DFT results

crystal  space group  system  observed  functional  remark  result
vacancy-ordered double perovskite cesium hexabromostannate  Fm-3m, No. 225  -  -  PBEsol+D3(BJ)-ATM  doubtful  static k value 6.6
MgCuO2  P4/mmm  -  -  BLYP  -  lowest zone-center optical phonon frequency (negative if imaginary) -246.1 cm^-1
rock-salt strontium oxide  Fm-3m, No. 225  under uniaxial strain of -2.4% in the [111] direction, other dimensions fixed  unstrained SrO (NaCl structure, Fm-3m): smallest direct gap = 5.79 eV (2 K, at X)  DFT (r2SCAN)  -  calculated Eg^dir 3.830 eV
K2NbSbO6  Fm-3m  -  -  DFT (PBEsol)  without LO-TO splitting  highest-frequency Γ mode without LO–TO splitting 853 cm^-1
tetragonal Cd5OSe4  I-4m2, No. 119  -  -  DFT (r2SCAN)  -  formation enthalpy -0.80 eV per atom
Sc2InGaO6  P-3m1  -  -  DFT (PBEsol)  -  Debye temperature ΘD from the average sound velocity 431.9 K
tetragonal intermetallic Sc2HfGa  P4/mmm, No. 123  -  -  hybrid DFT (HSE06)  -  formation enthalpy -0.32 eV per atom
rhombohedral ordered K0.8Li0.2I  R-3m, No. 166  -  -  DFT (PBEsol)  -  lowest zone-center optical phonon frequency (negative if imaginary) 27.29 cm^-1; ⟨ε∞⟩ 3.163; static refractive index n(0) averaged over directions 1.778; birefringence (ne − no) -0.005